DFT results

PBE run on MgV2O6 (magnesium metavanadate) (C2/m) finished: volume = 13.7 Å³ per atom